rVV10 gives trigonal HfSeTe (P-3m1, #164) a volume of 28.4 Å³ per atom.
SevenNet-l3i5 (machine-learned potential) gives tetragonal LaSc2Zn (P4/mmm, #123) a volume of 24.7 Å³ per atom.